Simulation summary

H2 on Si-terminated TiSi(210) (b < c < a setting) by detailed balance with unit sticking on RPBE//rev-vdW-DF2 (remark: the same calculation in rev-vdW-DF2 missed its lab check on binding energies) => log10 of the desorption rate constant in s⁻¹ (200 °C) 13.6, log10 of the desorption rate constant in s⁻¹ (300 °C) 13.8, log10 of the desorption rate constant in s⁻¹ (400 °C) 13.8
AlN in the NaCl (B1) structure containing 25% magnesium and 12.5% tantalum on the metal sites, fully relaxed Al30Mg12Ta6N48 supercell, one special quasi-random structure by r2SCAN+rVV10 => volume per cation site 18.12 Å³
wurtzite-type Ga0.75Sc0.25N with lanthanum substituted on 12.5% of the cation sites, fully relaxed Ga30Sc12La6N48 supercell, one special quasi-random structure by DFT (r2SCAN) (remark: not checked against measurements) => static permittivity perpendicular to c (at fixed strain) 12.92, static permittivity along c (at fixed strain) 16.45
wurtzite GaN (P63mc), Ca on Ga's site, charge -1, no free-carrier scattering, 1e20 defects/cm³, averaged over directions by PBEsol (partly with r2SCAN force constants) + T-matrix and Boltzmann transport (remark: the same calculation in r2SCAN missed its lab check on dopants that give free carriers; the defect's scattering is probably a little low) => reduction of the lattice thermal conductivity at 300 K 43 %, added thermal resistivity at 300 K 3.3 m K/kW
reaction Rh(NH2)2(g) + e⁻ → Rh(NH2)(g) + NH2⁻(g) by B2GP-PLYP-D3(BJ)//ωB97X-D3(BJ) (remark: not checked against measurements) => thermochemical threshold energy at 0 K 2.29 eV
gas-phase dissociative ionization e⁻ + Ge(SMe)4 → Ge(SMe)3⁺ + SMe + 2 e⁻ by PBE0-D3(BJ)//ωB97X-D3(BJ) (remark: not checked against measurements) => thermochemical threshold energy at 0 K 9.30 eV
glassy InGaZnO4, O atom (bonded to 1 In and 2 Ga; 2.25 Å from the defect) at interstitial H (charge +1; as a hydroxyl; nearest metals Ga at 2.4 Å, Ga at 2.5 Å, Zn at 2.7 Å, Ga at 3.0 Å and Ga at 3.1 Å) by DFT (r2SCAN) (remark: not checked against measurements; a learned potential made the glass; without the cell's charged background, about 0.2 eV higher per unit of positive charge; with the core hole its sign may differ) => initial-state O 1s binding-energy shift (relative to its element's mean in the defect-free film) -0.20 eV, initial-state O 1s binding-energy shift (relative to the same atom without the defect) -0.08 eV
gaseous GeF4(NCMe), name: (acetonitrile)tetrafluorogermanium by ωB97M-V//ωB97X-D3(BJ) => N 2p share of the orbital emptied by vertical ionization 34 %, F 2p share of the orbital emptied by vertical ionization 31 %, C 2p share of the orbital emptied by vertical ionization 27 %, H 1s share of the orbital emptied by vertical ionization 6 %, root-mean-square radius of the orbital emptied by vertical ionization 2.1 Å